Al2 Co4 Cr1 Mn1 (R-3m, #166)
functional: PET-OMat-S (machine-learned potential)
elastic constant C44: 84.59 GPa
Poisson's ratio (Voigt–Reuss–Hill average): 0.280
longitudinal sound velocity v_l (polycrystalline): 6.684 km s⁻¹
isotropic aggregate V_S: 3.692 km s⁻¹
Debye characteristic temperature from elastic data: 541.3 K

F6 K2 Re1 (P-3m1, #164)
functional: DFT-r2SCAN
elastic constant C44: 16.68 GPa
largest local magnetic moment (spin contribution): 2.563 μB
Poisson's ratio (Voigt–Reuss–Hill average): 0.290
longitudinal sound velocity v_l (polycrystalline): 3.544 km s⁻¹
isotropic aggregate V_S: 1.929 km s⁻¹
Debye characteristic temperature from elastic data: 260.6 K